{"compound": "Al₂O₃-SrO-SiO₂ glass (molar ratio 41.8:44:14.2)", "method": "r²SCAN+rVV10", "remark": "a learned potential made the glass; this method failed its lab check; its conductivities tend to be low", "Allen-Feldman thermal conductivity (100 K) [W/(m K)]": 0.416, "Allen-Feldman thermal conductivity (150 K) [W/(m K)]": 0.577, "Allen-Feldman thermal conductivity (200 K) [W/(m K)]": 0.689, "Allen-Feldman thermal conductivity (250 K) [W/(m K)]": 0.768, "Allen-Feldman thermal conductivity (400 K) [W/(m K)]": 0.897, "Allen-Feldman thermal conductivity (500 K) [W/(m K)]": 0.939}
{"compound": "Si₀.₂₇C₀.₄₈N₀.₁H₀.₁₅ glass (2.221 g/cc)", "method": "r²SCAN+rVV10", "remark": "a learned potential made the glass; this method failed its lab check; its conductivities tend to be low", "Allen-Feldman thermal conductivity (600 K) [W/(m K)]": 1.13}
{"compound": "Ge₅₀S₃₀Sb₁₄Si₆ glass", "method": "r²SCAN+rVV10", "remark": "a learned potential made the glass; this method failed its lab check; its conductivities tend to be low", "Allen-Feldman thermal conductivity (600 K) [W/(m K)]": 0.232}
{"compound": "amorphous Zr60Y40 oxide", "method": "r²SCAN+rVV10", "remark": "a learned potential made the glass; this method failed its lab check; its conductivities tend to be low", "Allen-Feldman thermal conductivity (100 K) [W/(m K)]": 0.495, "Allen-Feldman thermal conductivity (150 K) [W/(m K)]": 0.694, "Allen-Feldman thermal conductivity (200 K) [W/(m K)]": 0.832, "Allen-Feldman thermal conductivity (250 K) [W/(m K)]": 0.926, "Allen-Feldman thermal conductivity (400 K) [W/(m K)]": 1.07, "Allen-Feldman thermal conductivity (500 K) [W/(m K)]": 1.11}
{"compound": "SiO₂-La₂O₃-Al₂O₃ glass (molar ratio 71.8:23.1:5.1)", "method": "r²SCAN+rVV10", "remark": "a learned potential made the glass; this method failed its lab check; its conductivities tend to be low", "Allen-Feldman thermal conductivity (600 K) [W/(m K)]": 0.767}
{"compound": "amorphous Hf54Ti46 oxide", "method": "r²SCAN+rVV10", "remark": "a learned potential made the glass; this method failed its lab check; its conductivities tend to be low", "Allen-Feldman thermal conductivity (600 K) [W/(m K)]": 1.10}
{"compound": "amorphous Si93La7 oxide", "method": "r²SCAN+rVV10", "remark": "a learned potential made the glass; the cells have voids; this method failed its lab check; its conductivities tend to be low", "Allen-Feldman thermal conductivity (600 K) [W/(m K)]": 1.05}
{"compound": "SiO₂-HfO₂-GeO₂ glass (32 mol% HfO₂ and 26 mol% GeO₂, balance SiO₂)", "method": "r²SCAN+rVV10", "remark": "a learned potential made the glass; the cells have voids; this method failed its lab check; its conductivities tend to be low", "Allen-Feldman thermal conductivity (100 K) [W/(m K)]": 0.324, "Allen-Feldman thermal conductivity (150 K) [W/(m K)]": 0.419, "Allen-Feldman thermal conductivity (200 K) [W/(m K)]": 0.483, "Allen-Feldman thermal conductivity (250 K) [W/(m K)]": 0.529, "Allen-Feldman thermal conductivity (400 K) [W/(m K)]": 0.612, "Allen-Feldman thermal conductivity (500 K) [W/(m K)]": 0.642}
{"compound": "HfO₂-BaO glass (molar ratio 61:39)", "method": "r²SCAN+rVV10", "remark": "a learned potential made the glass; this method failed its lab check; its conductivities tend to be low", "Allen-Feldman thermal conductivity (100 K) [W/(m K)]": 0.333, "Allen-Feldman thermal conductivity (150 K) [W/(m K)]": 0.426, "Allen-Feldman thermal conductivity (200 K) [W/(m K)]": 0.493, "Allen-Feldman thermal conductivity (250 K) [W/(m K)]": 0.541, "Allen-Feldman thermal conductivity (400 K) [W/(m K)]": 0.615, "Allen-Feldman thermal conductivity (500 K) [W/(m K)]": 0.637}
{"compound": "amorphous Si91O9 at 2.122 g/cm³", "method": "r²SCAN+rVV10", "remark": "a learned potential made the glass; this method failed its lab check; its conductivities tend to be low", "Allen-Feldman thermal conductivity (100 K) [W/(m K)]": 0.415, "Allen-Feldman thermal conductivity (150 K) [W/(m K)]": 0.542, "Allen-Feldman thermal conductivity (200 K) [W/(m K)]": 0.612, "Allen-Feldman thermal conductivity (250 K) [W/(m K)]": 0.652, "Allen-Feldman thermal conductivity (400 K) [W/(m K)]": 0.704, "Allen-Feldman thermal conductivity (500 K) [W/(m K)]": 0.718}
{"compound": "Te₇₄As₁₆Ga₁₀ glass", "method": "r²SCAN+rVV10", "remark": "a learned potential made the glass; this method failed its lab check; its conductivities tend to be low", "Allen-Feldman thermal conductivity (100 K) [W/(m K)]": 0.124, "Allen-Feldman thermal conductivity (150 K) [W/(m K)]": 0.129, "Allen-Feldman thermal conductivity (200 K) [W/(m K)]": 0.130, "Allen-Feldman thermal conductivity (250 K) [W/(m K)]": 0.131, "Allen-Feldman thermal conductivity (400 K) [W/(m K)]": 0.132, "Allen-Feldman thermal conductivity (500 K) [W/(m K)]": 0.132}
{"compound": "SiO₂-Al₂O₃-TiO₂-B₂O₃ glass (molar ratio 74.2:7.9:13.5:4.5)", "method": "r²SCAN+rVV10", "remark": "a learned potential made the glass; this method failed its lab check; its conductivities tend to be low", "Allen-Feldman thermal conductivity (600 K) [W/(m K)]": 1.07}
{"compound": "Te₇₁Ge₁₃Sb₉Se₇ glass", "method": "r²SCAN+rVV10", "remark": "a learned potential made the glass; this method failed its lab check; its conductivities tend to be low", "Allen-Feldman thermal conductivity (600 K) [W/(m K)]": 0.132}
{"compound": "Se₆₃Sb₃₂Ag₅ glass", "method": "r²SCAN+rVV10", "remark": "a learned potential made the glass; this method failed its lab check; its conductivities tend to be low", "Allen-Feldman thermal conductivity (100 K) [W/(m K)]": 0.158, "Allen-Feldman thermal conductivity (150 K) [W/(m K)]": 0.168, "Allen-Feldman thermal conductivity (200 K) [W/(m K)]": 0.171, "Allen-Feldman thermal conductivity (250 K) [W/(m K)]": 0.173, "Allen-Feldman thermal conductivity (400 K) [W/(m K)]": 0.175, "Allen-Feldman thermal conductivity (500 K) [W/(m K)]": 0.176}
{"compound": "Al₂O₃-SiO₂-ZrO₂ glass (molar ratio 33.3:50.7:16)", "method": "r²SCAN+rVV10", "remark": "a learned potential made the glass; this method failed its lab check; its conductivities tend to be low", "Allen-Feldman thermal conductivity (100 K) [W/(m K)]": 0.430, "Allen-Feldman thermal conductivity (150 K) [W/(m K)]": 0.635, "Allen-Feldman thermal conductivity (200 K) [W/(m K)]": 0.786, "Allen-Feldman thermal conductivity (250 K) [W/(m K)]": 0.896, "Allen-Feldman thermal conductivity (400 K) [W/(m K)]": 1.09, "Allen-Feldman thermal conductivity (500 K) [W/(m K)]": 1.15}
{"compound": "SiO₂-TiO₂-TeO₂ glass (34 mol% SiO₂ and 7 mol% TiO₂, balance TeO₂)", "method": "r²SCAN+rVV10", "remark": "a learned potential made the glass; this method failed its lab check; its conductivities tend to be low", "Allen-Feldman thermal conductivity (600 K) [W/(m K)]": 0.655}
{"compound": "Nb₂O₅-TiO₂-PbO glass (molar ratio 50.4:30.1:19.5)", "method": "r²SCAN+rVV10", "remark": "a learned potential made the glass; this method failed its lab check; its conductivities tend to be low", "Allen-Feldman thermal conductivity (100 K) [W/(m K)]": 0.360, "Allen-Feldman thermal conductivity (150 K) [W/(m K)]": 0.497, "Allen-Feldman thermal conductivity (200 K) [W/(m K)]": 0.596, "Allen-Feldman thermal conductivity (250 K) [W/(m K)]": 0.668, "Allen-Feldman thermal conductivity (400 K) [W/(m K)]": 0.789, "Allen-Feldman thermal conductivity (500 K) [W/(m K)]": 0.828}
{"compound": "Ga₂O₃-SiO₂ glass (34.7 mol% SiO₂, balance Ga₂O₃)", "method": "r²SCAN+rVV10", "remark": "a learned potential made the glass; this method failed its lab check; its conductivities tend to be low", "Allen-Feldman thermal conductivity (600 K) [W/(m K)]": 0.870}
{"compound": "amorphous Si91Zr9 oxide", "method": "r²SCAN+rVV10", "remark": "a learned potential made the glass; the cells have voids; this method failed its lab check; its conductivities tend to be low", "Allen-Feldman thermal conductivity (600 K) [W/(m K)]": 1.00}
{"compound": "ZrO₂-La₂O₃-TeO₂ glass (molar ratio 37.4:7:55.6)", "method": "r²SCAN+rVV10", "remark": "a learned potential made the glass; this method failed its lab check; its conductivities tend to be low", "Allen-Feldman thermal conductivity (100 K) [W/(m K)]": 0.319, "Allen-Feldman thermal conductivity (150 K) [W/(m K)]": 0.424, "Allen-Feldman thermal conductivity (200 K) [W/(m K)]": 0.499, "Allen-Feldman thermal conductivity (250 K) [W/(m K)]": 0.552, "Allen-Feldman thermal conductivity (400 K) [W/(m K)]": 0.639, "Allen-Feldman thermal conductivity (500 K) [W/(m K)]": 0.665}
{"compound": "Si₀.₃₁C₀.₄₃H₀.₂₆ glass (2.373 g/cc)", "method": "r²SCAN+rVV10", "remark": "a learned potential made the glass; this method failed its lab check; its conductivities tend to be low", "Allen-Feldman thermal conductivity (600 K) [W/(m K)]": 1.25}
{"compound": "Ta₂O₅-SiO₂ glass (molar ratio 44.9:55.1)", "method": "r²SCAN+rVV10", "remark": "a learned potential made the glass; this method failed its lab check; its conductivities tend to be low", "Allen-Feldman thermal conductivity (600 K) [W/(m K)]": 0.767}
{"compound": "ZrO₂-doped SiO₂ glass (19 mol% ZrO₂)", "method": "r²SCAN+rVV10", "remark": "a learned potential made the glass; this method failed its lab check; its conductivities tend to be low", "Allen-Feldman thermal conductivity (100 K) [W/(m K)]": 0.429, "Allen-Feldman thermal conductivity (150 K) [W/(m K)]": 0.575, "Allen-Feldman thermal conductivity (200 K) [W/(m K)]": 0.675, "Allen-Feldman thermal conductivity (250 K) [W/(m K)]": 0.747, "Allen-Feldman thermal conductivity (400 K) [W/(m K)]": 0.878, "Allen-Feldman thermal conductivity (500 K) [W/(m K)]": 0.927}
{"compound": "HfO₂-La₂O₃ glass (molar ratio 75:25)", "method": "r²SCAN+rVV10", "remark": "a learned potential made the glass; this method failed its lab check; its conductivities tend to be low", "Allen-Feldman thermal conductivity (600 K) [W/(m K)]": 0.859}
{"compound": "Si₀.₆₈H₀.₃₂ glass (1.885 g/cc)", "method": "r²SCAN+rVV10", "remark": "a learned potential made the glass; the alloy has partly unmixed; this method failed its lab check; its conductivities tend to be low", "Allen-Feldman thermal conductivity (600 K) [W/(m K)]": 0.514}
{"compound": "Se₇₀Sb₁₆As₁₄ glass", "method": "r²SCAN+rVV10", "remark": "a learned potential made the glass; this method failed its lab check; its conductivities tend to be low", "Allen-Feldman thermal conductivity (600 K) [W/(m K)]": 0.147}
{"compound": "amorphous Sn56In44 oxide", "method": "r²SCAN+rVV10", "remark": "a learned potential made the glass; this method failed its lab check; its conductivities tend to be low", "Allen-Feldman thermal conductivity (600 K) [W/(m K)]": 0.908}
{"compound": "S₆₃Sb₃₇ glass", "method": "r²SCAN+rVV10", "remark": "a learned potential made the glass; this method failed its lab check; its conductivities tend to be low", "Allen-Feldman thermal conductivity (100 K) [W/(m K)]": 0.162, "Allen-Feldman thermal conductivity (150 K) [W/(m K)]": 0.185, "Allen-Feldman thermal conductivity (200 K) [W/(m K)]": 0.198, "Allen-Feldman thermal conductivity (250 K) [W/(m K)]": 0.204, "Allen-Feldman thermal conductivity (400 K) [W/(m K)]": 0.213, "Allen-Feldman thermal conductivity (500 K) [W/(m K)]": 0.215}
{"compound": "Ga₂O₃-SnO₂-ZnO glass (molar ratio 25.8:47.8:26.4)", "method": "r²SCAN+rVV10", "remark": "a learned potential made the glass; this method failed its lab check; its conductivities tend to be low", "Allen-Feldman thermal conductivity (100 K) [W/(m K)]": 0.454, "Allen-Feldman thermal conductivity (150 K) [W/(m K)]": 0.602, "Allen-Feldman thermal conductivity (200 K) [W/(m K)]": 0.704, "Allen-Feldman thermal conductivity (250 K) [W/(m K)]": 0.775, "Allen-Feldman thermal conductivity (400 K) [W/(m K)]": 0.886, "Allen-Feldman thermal conductivity (500 K) [W/(m K)]": 0.920}
{"compound": "ZrO₂-SiO₂-Al₂O₃-TiO₂ glass (molar ratio 69.5:15.8:5.3:9.5)", "method": "r²SCAN+rVV10", "remark": "a learned potential made the glass; this method failed its lab check; its conductivities tend to be low", "Allen-Feldman thermal conductivity (100 K) [W/(m K)]": 0.463, "Allen-Feldman thermal conductivity (150 K) [W/(m K)]": 0.656, "Allen-Feldman thermal conductivity (200 K) [W/(m K)]": 0.796, "Allen-Feldman thermal conductivity (250 K) [W/(m K)]": 0.894, "Allen-Feldman thermal conductivity (400 K) [W/(m K)]": 1.05, "Allen-Feldman thermal conductivity (500 K) [W/(m K)]": 1.10}
{"compound": "As₃₀Ge₃₀Te₂₈Se₁₂ glass", "method": "r²SCAN+rVV10", "remark": "a learned potential made the glass; this method failed its lab check; its conductivities tend to be low", "Allen-Feldman thermal conductivity (100 K) [W/(m K)]": 0.136, "Allen-Feldman thermal conductivity (150 K) [W/(m K)]": 0.144, "Allen-Feldman thermal conductivity (200 K) [W/(m K)]": 0.147, "Allen-Feldman thermal conductivity (250 K) [W/(m K)]": 0.149, "Allen-Feldman thermal conductivity (400 K) [W/(m K)]": 0.150, "Allen-Feldman thermal conductivity (500 K) [W/(m K)]": 0.151}
{"compound": "C₀.₆₇H₀.₃₃ glass (2.518 g/cc)", "method": "r²SCAN+rVV10", "remark": "a learned potential made the glass; the glass is under strong stress; this method failed its lab check; its conductivities tend to be low", "Allen-Feldman thermal conductivity (600 K) [W/(m K)]": 2.51}